Calculated properties

r²SCAN run on BaSr15 (P4/mmm), neutral Sr vacancy (site 3 of 7), 32-atom cell, Sr-rich finished: formation energy = 1.2 eV
vdW-DF2 run on Mg5Zn3O8 (P2/m), V_Mg⁰ defect (site 2 of 3), relative to the pure elements, supercell of 32 atoms (remark: doubtful: it includes the strain energy of another functional's geometry) finished: formation energy = 8.2 eV
optB88-vdW run on MgSnIn4Se8 (R3m), V_In⁰ defect (6-fold site), relative to the pure elements, supercell of 28 atoms (remark: doubtful: it includes the strain energy of another functional's geometry) finished: formation energy = 1.4 eV
r2SCAN+SOC run on AgBrCl, V_Cl⁰ defect in a sheet, relative to the pure elements, supercell of 36 atoms (remark: doubtful: it includes the strain energy of another functional's geometry) finished: formation energy = 0.9 eV